DFT results

bare (110)-oriented tungsten surface, surface W atom (bonded to 10 W, and to F and S of the adsorbate; 0.1 Å above the adsorbate-free surface's top heavy atom) beside reacted SF4 (split into S (on W) and 4 × F (on W)), surface coverage 0.88 nm⁻²
functional: r2SCAN on r2SCAN+rVV10 geometries
remark: other products may be lower
Q_Bader of W (ground state): 0.32 e
net Bader charge of the core-ionized tungsten atom, core-hole charge included: -0.20 e

amorphous InGaZnO4 with 6.9 OH per nm², W atom (in F4W; bonded to 4 F, and to 2 O of the surface) of the adsorbed product of the step O-H* + O-WF5* → (O)2WF4* + HF (earlier: WF6 binds at O-H and loses F as HF), coverage 0.86 per nm²
functional: r2SCAN on r2SCAN+rVV10 geometries
remark: one small patch, and a learned potential made the glass; the surface is metastable, as it has a lower form; the product may have lower forms
Q_Bader of W (ground state): 3.27 e

IrSi in Pnma, W hopping between interstitial positions, c > a > b
functional: r2SCAN
Bader charge of W in the lowest-energy configuration: 0.38 e
W magnetic moment in the lowest-energy configuration: 0 μ_B
defect-induced volume change upon relaxation, lowest-energy state: 24.2 Å3
closest W-Si contact in the lowest-energy structure: 2.33 Å
closest W-Ir contact in the lowest-energy structure: 2.47 Å

monoclinic HfO2(010) between W(110) electrodes, W atom (bonded to 1 O at 2.17 Å and 10 W at 2.71 to 3.22 Å; bonded to the added O; 2.2 Å into the electrode from the electrode's outer plane) at interstitial O (2.5 Å into the electrode from the electrode's outer plane) in a stack
functional: r2SCAN
remark: one small model of the interface
topological (Bader) charge of W in the ground state: 0.22 e

bare (0001) β-Si3N4, W atom (in F3W; bonded to 3 F, and to 3 N of the surface) of the adsorbed product of the step WF5* → WF4* + F* (earlier: WF6 dissociates at its bond to F), surface coverage 0.67 nm⁻²
functional: r2SCAN on r2SCAN+rVV10 geometries
remark: the surface is metastable, as it has a lower form; the product may have lower forms
Q_Bader of W (ground state): 2.82 e

m-HfO2, W(Hf)–Lu(Hf) complex, charge +1, atom: W with 7 O at 1.86 to 2.21 Å, part of the defect
functional: r2SCAN
QTAIM atomic charge of W in the ground state: 3.06 e

TiSi in Pnma, W hopping between interstitial positions, axes b < c < a
functional: r2SCAN
Bader charge of W in the lowest-energy configuration: -0.49 e
W magnetic moment in the lowest-energy configuration: 0 μ_B
defect-induced volume change upon relaxation, lowest-energy state: 25.6 Å3
closest W-Si contact in the lowest-energy structure: 2.36 Å
closest W-Ti contact in the lowest-energy structure: 2.52 Å

an extra W atom in amorphous Ta3N5, charge +6, mean over cells' lowest sites
functional: r2SCAN
remark: a learned potential made the glass
Bader charge on the W atom: 2.62 e
total spin magnetic moment: 0.0 μ_B

2H-WS2 in P63/mmc, Ta on W's site next to a vacancy of S, 2H polytype, at the measured lattice, charge -1, atom: W with 5 S at 2.38 to 2.40 Å and 1 Ta at 3.04 Å, 2.4 Å from the defect
functional: r2SCAN
QTAIM atomic charge of W in the ground state: 1.06 e
change in W Bader charge relative to the perfect crystal: -0.30 e

2H-WSe2, Ta(W)–N(Se) complex, 2H polytype, experimental lattice constants, charge state 0
functional: r2SCAN
avg. Bader charge (2 W sites, 2.4 Å from defect center): 1.31 e
Bader effective charge of an individual Se atom at a distance of 2.5 Å from the defect center: -0.58 e
avg. Bader charge (2 Se sites, 2.8 Å from defect center): -0.62 e
avg. Bader charge (2 Se sites, 3.3 Å from defect center): -0.63 e
avg. Bader charge (2 W sites, 3.5 Å from defect center): 1.09 e
avg. Bader charge (2 Se sites, 3.5 Å from defect center): -0.56 e